Compound & Symmetry & Case & experimental value & Functional & Work function φ [eV] \\
\hline
Fe3CoGa & Cm & (010) surface & - & r²SCAN & 4.74 \\
YMn2B6 & Immm & (112) surface & - & r²SCAN & 4.65 \\
ReCoBe(001) & Imma & - & - & r²SCAN & 4.69 \\
HfWTc$_{2}$(100) & Fm$\bar{3}$m & - & - & r²SCAN & 3.51 \\
Ba$_{3}$PdIn$_{2}$(001) & Pnma & - & - & r²SCAN & 2.63 \\
W$_{3}$O$_{8}$(100) & Cmmm & - & - & r²SCAN & 5.55 \\
Sc$_{3}$CuGa$_{2}$(11$\bar{2}$0) & P$\bar{3}$m1 & - & - & r²SCAN & 3.98 \\
Hf$_{5}$Te$_{4}$(110) & I4/m & - & - & r2SCAN+rVV10 & 3.52 \\
Ag$_{6}$MnF$_{12}$(0001) & R$\bar{3}$ & - & - & r²SCAN & 6.40 \\
Fe13Ge2 & P-1 & (1-21) surface & - & GGA-PBEsol & 4.91 \\
HfZrSb(101) & Pnma & - & - & r²SCAN & 3.78 \\
Sr$_{3}$IrN$_{3}$(11$\bar{2}$0) & P6$_{3}$/m & - & - & r²SCAN & 2.52 \\
CuTi$_{4}$Se$_{8}$(0001) & P$\bar{3}$m1 & - & - & GGA-PBEsol & 4.75 \\
C15 SrRh$_{2}$(111) & - & - & - & r²SCAN & 2.36 \\
BaPt5Ge2 & Immm & (103) surface & - & r²SCAN & 3.98 \\
ω-Zr & P6/mmm & (10-12) surface & Zr (phase not stated): work function = 4.12 eV (Richardson plot, bulk metal, thermionic emission) & r²SCAN & 3.54 \\